Computed values

Within HSE06 on r2SCAN geometries, an H atom (of a hydroxyl; nearest O at 0.987 and 1.77 Å; its O has Ga at 2.00 Å (which has 5 O), In at 2.17 Å (6 O)) at interstitial H (charge -1; as a hydroxyl; nearest metals Ga at 2.4 Å, In at 2.5 Å, In at 2.8 Å, In at 3.2 Å and Zn at 3.3 Å) in amorphous InGaZnO4 (cooled at 3 K/ps) (remark: such values missed their lab check, which had only other elements; a learned potential made the glass; it may ionize in a larger cell; metals trap two of the electrons, and in HSE06 such forms are almost never as stable as charge +1; includes a lasting rearrangement of the glass) is found to have a ²H quadrupolar coupling constant (C_Q) of 0.225 MHz and an EFG asymmetry parameter η of 0.11.